{"compound": "A-lanthanum(III) oxide", "system": "Cr_La center, charge -2, spin 5/2, about C1 symmetry, nucleus: La with 7 O at 2.35 to 2.95 Å, 3.37 Å from the atom with the most spin, mean of 2 alike", "method": "r2SCAN on HSE06 geometries", "remark": "hardly checked against measurements for such a metal; this charge is never the stable one; the ground state is unsure; the isotropic part lacks core polarization", "isotropic HFCC for lanthanum-139 [MHz]": 1.41, "anisotropic ¹³⁹La hyperfine coupling constant b (A∥ = a + 2b) [MHz]": 0.71}